Computed values

Crystal	Space group	System	Theory	Result
Heusler ScPd2Pb	-	point defect Bi_Pb, 25% Bi	r2SCAN-L	DOS near E_F (about ±0.4 eV) 0.483 states/eV per atom
CuCNS	No. 186	point defect Hg_Cu, 1 in 8	DFT (r2SCAN)	theoretical occupied-unoccupied gap 0.000 eV